Simulation summary

Ba2Al3Si (P-6m2) by AM05 → density of states within about 0.2 eV of the Fermi energy 0.697 states/eV per atom